Simulation summary

Q: What does PBE give for an antimony dopant on a sulfur site (site 4 of 5) in Ba4Se3S5 [P1] (1 in 15)?
A: The computed electronic gap between occupied and empty levels is 0.000 eV.

Task: estimate the RPBE result for a (100) film of ZrTiSi2 (about 7 Å thick (on the ordered crystal's own axes)).
Answer: electron work function 3.60 eV

Q: What does rev-vdW-DF2 give for a carbon dopant on a boron site in YRu3B2 [P6/mmm] (25% C)?
A: The average DOS within approximately ±0.4 eV of the Fermi level is 0.615 states/eV per atom.

Task: estimate the PBE result for a palladium dopant on an iridium site in TaIrCo2 [P4/mmm] (1 in 8).
Answer: substitution energy E_sub 0.54 eV

Task: estimate the PBE result for WPtNi(010) [Imm2] (7.5 Å film).
Answer: electron work function 4.86 eV

Q: What does PBE give for the (11-20) surface of K2Pb2PSb [P3m1] (4.4 Å film)?
A: The computed Eg (direct) is 0.937 eV.

Q: What does revTPSS give for a tin dopant on an antimony site in Ga3As2Sb [P3m1] (1 in 4) (remark: doubtful: it includes the strain energy of another functional's geometry)?
A: The substitution energy E_sub is 0.53 eV.

Task: estimate the PBEsol result for NiCo2S4 [I41/amd].
Answer: average DOS within approximately ±0.4 eV of the Fermi level 0.521 states/eV per atom